| Formula | Case | Functional | Remark | C_Q (e²qQ/h) of ¹⁷O [MHz] | η$_Q$ |
|---|---|---|---|---|---|
| amorphous InGaZnO4 (cooled at 3 K/ps) | O atom (bonded to 1 In, 2 Ga and 1 Zn; 3.18 Å from the defect) at interstitial H (charge +1; as a hydroxyl; nearest metals Zn at 2.3 Å, In at 2.7 Å, In at 2.7 Å, In at 2.8 Å and Zn at 3.0 Å) | DFT (r2SCAN) | such values missed their lab check; a learned potential made the glass | 3.43 | 0.33 |